First-principles data

Task: estimate the r2SCAN meta-GGA result for IrP3O9 (P-1) (T = 600 K).
Answer: lattice thermal conductivity κL 2.7 W/mK, κ_lat without phonon-isotope scattering 2.7 W/mK, lattice thermal conductivity including grain-boundary scattering (100 nm grains) 2.2 W/mK, lattice component of thermal diffusivity 1.1 mm²/s, heat capacity at constant volume (Cv) 2.50 MJ/(m³ K) and specific-heat-weighted anharmonic phonon linewidth in percent of frequency 3.6

Q: What does HSE06 hybrid DFT give for Ag2RhF8 (silver rhodium fluoride) (C2/m)?
A: The high-frequency relative permittivity is 3.71, the refr. index is 1.93, the optical birefringence is 0.461, the reflectance in the transparent region below the gap is 0.100 and the electronic polarizability volume is 17.2 Å³ per formula unit.

Task: estimate the r2SCAN meta-GGA result for caesium hexafluoroantimonate (R-3).
Answer: average frequency weighted by the Cs partial VDOS 58 cm^-1, average frequency weighted by the Sb partial VDOS 241 cm^-1 and average frequency weighted by the F partial VDOS 305 cm^-1

Task: estimate the r2SCAN meta-GGA result for Ba2Mn2OSe2F2 (I4/mmm).
Answer: total magnetic moment per atom 0.00 Bohr magnetons per atom

Task: estimate the r2SCAN meta-GGA result for alpha-hafnium oxyphosphate.
Answer: position of the strongest infrared absorption band 1034 cm^-1, integrated intensity of the strongest infrared absorption band 2084 km/mol, total IR intensity 13643 km/mol and highest polar longitudinal optical phonon frequency 1264 cm^-1

Q: What does r²SCAN+U give for MnO(OH) (Pnma) (at 300 K)?
A: The cubic anharmonicity of the forces at classical thermal amplitudes as a percentage of the harmonic term is 17, the % of heat-carrying phonon scattering from 4ph processes is 10 and the coherences' conductivity κC as a percentage of total lattice thermal conductivity is 1.

Q: What does HSE06 + spin-orbit coupling give for hole-type charge carriers in Al5C3N (P6_3mc)?
A: The thermopower S with 1e+18 carriers/cm³ at 300 K is 668 μV/K, the thermopower S with 1e+19 carriers/cm³ at 300 K is 470 μV/K, the thermopower S with 1e+20 carriers/cm³ at 300 K is 270 μV/K and the thermopower S with 1e+21 carriers/cm³ at 300 K is 73 μV/K.

Task: estimate the r²SCAN+rVV10 result for BaGeSe3 (Cmce).
Answer: constant-volume specific heat capacity at 298 K 0.267 J g⁻¹ K⁻¹

Task: estimate the r²SCAN+rVV10 result for intermetallic SrMg2Bi2 (P-3m1) (remark: without LO-TO splitting).
Answer: highest phonon wavenumber at q = 0 (without LO–TO splitting) 235 cm^-1

Task: estimate the r2SCAN meta-GGA result for Zn8TeSe7 (F-43m).
Answer: position of the strongest infrared absorption band 196 cm^-1, integrated intensity of the strongest infrared absorption band 1766 km/mol, total IR intensity 2736 km/mol and highest polar longitudinal optical phonon frequency 242 cm^-1

Task: estimate the r²SCAN + spin-orbit coupling result for FeAsP (P2_1/c) (remark: The undoped crystal's own electrons and holes change the coefficient by 10 μV/K or more up to 10¹⁹ per cm³ at 600 K and up to 10²⁰ at 900 K, and the second set's often at heavier doping and lower temperature too. Those values, of which some even have their sign reversed, hang on the gap, and on giving electrons and holes the same relaxation time. r2SCAN usually makes a gap too narrow).
Answer: S_undoped(300 K) with DOS scattering -744 μV/K, S_undoped(600 K) with DOS scattering -432 μV/K and S_undoped(900 K) with DOS scattering -310 μV/K

Q: What does r2SCAN meta-GGA give for Pt3CrO8 (platinum chromium oxide) (P6_3mc)?
A: The root-mean-square displacement of platinum along the c axis at 298 K is 0.061 Å, the rms displacement of Pt perpendicular to c at 298 K is 0.048 Å, the root-mean-square displacement of chromium along the c axis at 298 K is 0.061 Å, the rms displacement of Cr perpendicular to c at 298 K is 0.059 Å, the root-mean-square displacement of oxygen along the c axis at 298 K is 0.076 Å and the rms displacement of O perpendicular to c at 298 K is 0.068 Å.